First-principles data

Q: What does r2SCAN give for an H atom (neighbours In at 1.72 Å (which has 4 O); nearest O at 2.59 and 2.73 Å) at an O vacancy holding two H (charge 0; as two H on metals; the missing O was bonded to 2 In and 1 Zn; nearest metals In at 2.0 Å, Zn at 2.1 Å, In at 2.1 Å, Zn at 3.6 Å and Zn at 3.6 Å) in a-InGaZnO<sub>4</sub> at a low density of 5.53 g/cm³ (remark: such values missed their lab check, which had only other elements; a learned potential made the glass)?
A: The ²H NMR quadrupolar coupling parameter C_Q is 0.062 MHz and the EFG tensor asymmetry is 0.02.

Q: What does LAK on r²SCAN geometries give for an H atom (neighbours Zn at 1.93 Å (which has 4 O), In at 2.12 Å (5 O), In at 2.19 Å (5 O); nearest O at 2.81 and 2.84 Å) at an O vacancy holding one H (charge +1; as H on metal; the missing O was bonded to 2 In and 2 Zn; nearest metals Zn at 2.0 Å, In at 2.2 Å, In at 2.2 Å, Zn at 2.5 Å and Zn at 3.5 Å) in a-In–Ga–Zn–O with cation ratio In:Ga:Zn = 2:1:1 (remark: such values missed their lab check, which had only other elements; a learned potential made the glass)?
A: The ²H NMR quadrupolar coupling parameter C_Q is -0.022 MHz and the EFG tensor asymmetry is 0.57.

Task: estimate the HSE06 on r²SCAN geometries result for an H atom (neighbours Zn at 1.62 Å (which has 4 O), In at 2.07 Å (5 O); nearest O at 2.56 and 2.61 Å) at interstitial H (charge -1; as H on metal; nearest metals Zn at 1.6 Å, In at 2.1 Å, Zn at 2.6 Å, Zn at 3.2 Å and Zn at 3.2 Å) in amorphous In-Zn-O with In:Zn = 1:5 (remark: such values missed their lab check, which had only other elements; a learned potential made the glass; usually not the lowest form at this charge).
Answer: ²H NMR quadrupolar coupling parameter C_Q 0.050 MHz and EFG tensor asymmetry 0.53